DFT results

| Formula | Space group | Theory | Result |
|---|---|---|---|
| MnCoNiLi3O6 | C2, no. 5 | r2SCAN+U shifted to the HSE06 gap | long-wavelength refractive index 2.21; electronic part of the relative permittivity (ε_el) 4.91; index of refraction n for 589 nm light 2.32; double refraction at long wavelengths 0.187; 589 nm birefringence 0.222; Abbe number 15 |
| Mg3SrGeN4 | I4_1/a, no. 88 | r2SCAN shifted to the HSE06 gap | long-wavelength refractive index 2.16; electronic part of the relative permittivity (ε_el) 4.69; index of refraction n for 589 nm light 2.25; double refraction at long wavelengths 0.039; 589 nm birefringence 0.050; Abbe number 19 |
| Zn2CaF6 | P-31m, no. 162 | r2SCAN shifted to the HSE06 gap | long-wavelength refractive index 1.46; electronic part of the relative permittivity (ε_el) 2.12; index of refraction n for 589 nm light 1.46; double refraction at long wavelengths 0.013; 589 nm birefringence 0.014; Abbe number 98 |
| Rb2CuScBr6 | Fm-3m | r2SCAN+rVV10 shifted to the HSE06 gap | long-wavelength refractive index 1.93; electronic part of the relative permittivity (ε_el) 3.71; index of refraction n for 589 nm light 1.99; Abbe number 18; E_onset (direct absorption, α = 1/μm) 3.58 eV; calculated E_onset − E_g 0.08 eV |
| AcGaSe2 | P21/m | r2SCAN+rVV10 shifted to the HSE06 gap | long-wavelength refractive index 3.04; electronic part of the relative permittivity (ε_el) 9.25; index of refraction n for 589 nm light 3.49; double refraction at long wavelengths 0.176; 589 nm birefringence 0.369; E_onset (direct absorption, α = 1/μm) 2.56 eV |
| Tl2NpO4 | I4/mmm | r2SCAN shifted to the HSE06 gap | long-wavelength refractive index 2.25; electronic part of the relative permittivity (ε_el) 5.06; index of refraction n for 589 nm light 2.34; double refraction at long wavelengths 0.063; 589 nm birefringence 0.043; Abbe number 18 |
| Ruddlesden-Popper Ti3Ca4O10 | - | r2SCAN shifted to the HSE06 gap | long-wavelength refractive index 2.14; electronic part of the relative permittivity (ε_el) 4.60; index of refraction n for 589 nm light 2.22; double refraction at long wavelengths 0.024; 589 nm birefringence 0.025; Abbe number 21 |
| CdBa3Ge2O8 | P-3m1, no. 164 | r2SCAN shifted to the HSE06 gap | long-wavelength refractive index 1.85; electronic part of the relative permittivity (ε_el) 3.43; index of refraction n for 589 nm light 1.88; double refraction at long wavelengths 0.064; 589 nm birefringence 0.068; Abbe number 42 |
| C8H2O3Cl2 | C2/c, no. 15 | r2SCAN+rVV10 shifted to the HSE06 gap | long-wavelength refractive index 1.89; electronic part of the relative permittivity (ε_el) 3.58; index of refraction n for 589 nm light 1.97; double refraction at long wavelengths 0.585; 589 nm birefringence 0.689; Abbe number 13 |
| C9H10O4 | P-1 | r2SCAN+rVV10 shifted to the HSE06 gap | long-wavelength refractive index 1.77; electronic part of the relative permittivity (ε_el) 3.14; index of refraction n for 589 nm light 1.83; double refraction at long wavelengths 0.466; 589 nm birefringence 0.547; Abbe number 18 |
| CoNa2S2 | Ibam, no. 72 | r2SCAN shifted to the HSE06 gap | long-wavelength refractive index 2.03; electronic part of the relative permittivity (ε_el) 4.13; index of refraction n for 589 nm light 2.12; double refraction at long wavelengths 0.193; 589 nm birefringence 0.246; Abbe number 14 |
| MgTlSbCl6 | P312, no. 149 | r2SCAN+rVV10 shifted to the HSE06 gap | long-wavelength refractive index 1.96; electronic part of the relative permittivity (ε_el) 3.85; index of refraction n for 589 nm light 2.04; double refraction at long wavelengths 0.017; 589 nm birefringence 0.016; Abbe number 16 |
| RbNpVO6 | C2 | r2SCAN shifted to the HSE06 gap | long-wavelength refractive index 1.78; electronic part of the relative permittivity (ε_el) 3.16; index of refraction n for 589 nm light 1.81; double refraction at long wavelengths 0.165; 589 nm birefringence 0.178; Abbe number 33 |
| PuRbGeSe3 | P2_1/m, no. 11 | r2SCAN+rVV10 shifted to the HSE06 gap | long-wavelength refractive index 2.60; electronic part of the relative permittivity (ε_el) 6.76; index of refraction n for 589 nm light 2.92; double refraction at long wavelengths 0.554; 589 nm birefringence 0.772; E_onset (direct absorption, α = 1/μm) 1.48 eV |
| Cr4GaAuS8 | F-43m, no. 216 | r2SCAN shifted to the HSE06 gap | long-wavelength refractive index 3.07; electronic part of the relative permittivity (ε_el) 9.44; index of refraction n for 589 nm light 3.92; E_onset (direct absorption, α = 1/μm) 1.64 eV; calculated E_onset − E_g 0.09 eV; E_onset (direct absorption, α = 10/μm) 2.25 eV |
| C12H12Br4CuN2 | P-1, no. 2 | r2SCAN+rVV10 shifted to the HSE06 gap | long-wavelength refractive index 1.84; electronic part of the relative permittivity (ε_el) 3.37; index of refraction n for 589 nm light 1.89; double refraction at long wavelengths 0.218; 589 nm birefringence 0.214; Abbe number 20 |
| YTlFr2Cl6 | Fm-3m, no. 225 | r2SCAN+rVV10 shifted to the HSE06 gap | long-wavelength refractive index 1.74; electronic part of the relative permittivity (ε_el) 3.04; index of refraction n for 589 nm light 1.78; Abbe number 33; E_onset (direct absorption, α = 1/μm) 5.14 eV; calculated E_onset − E_g 0.10 eV |
| RbKPbO3 | C2/c | r2SCAN shifted to the HSE06 gap | long-wavelength refractive index 1.85; electronic part of the relative permittivity (ε_el) 3.42; index of refraction n for 589 nm light 1.92; double refraction at long wavelengths 0.132; 589 nm birefringence 0.151; Abbe number 13 |
| NiCu2Tl2F6 | C2/m, no. 12 | r2SCAN+U shifted to the HSE06 gap | long-wavelength refractive index 1.93; electronic part of the relative permittivity (ε_el) 3.74; index of refraction n for 589 nm light 2.00; double refraction at long wavelengths 0.202; 589 nm birefringence 0.233; Abbe number 17 |
| Sr2H2S | P-3m1, no. 164 | r2SCAN shifted to the HSE06 gap | long-wavelength refractive index 1.93; electronic part of the relative permittivity (ε_el) 3.71; index of refraction n for 589 nm light 1.99; double refraction at long wavelengths 0.020; 589 nm birefringence 0.025; Abbe number 19 |
| Cl3F | Cmc2_1, no. 36 | r2SCAN+rVV10 shifted to the HSE06 gap | long-wavelength refractive index 1.88; electronic part of the relative permittivity (ε_el) 3.55; index of refraction n for 589 nm light 1.95; double refraction at long wavelengths 0.566; 589 nm birefringence 0.643; Abbe number 18 |
| C8H16CaO9P2 | C2/c, no. 15 | r2SCAN+rVV10 shifted to the HSE06 gap | long-wavelength refractive index 1.64; electronic part of the relative permittivity (ε_el) 2.67; index of refraction n for 589 nm light 1.66; double refraction at long wavelengths 0.170; 589 nm birefringence 0.192; Abbe number 35 |
| Tl4RbI5 | Immm, no. 71 | r2SCAN+rVV10 shifted to the HSE06 gap | long-wavelength refractive index 2.23; electronic part of the relative permittivity (ε_el) 4.99; index of refraction n for 589 nm light 2.39; double refraction at long wavelengths 0.016; 589 nm birefringence 0.030; Abbe number 10 |
| Co2Ba2ClF7 | P2_1/m, no. 11 | r2SCAN+U shifted to the HSE06 gap | long-wavelength refractive index 1.61; electronic part of the relative permittivity (ε_el) 2.58; index of refraction n for 589 nm light 1.62; double refraction at long wavelengths 0.040; 589 nm birefringence 0.043; Abbe number 65 |